{"compound": "GaAlAs2", "space_group": "R3m", "method": "r2SCAN+rVV10", "E_f [eV per atom]": -0.52}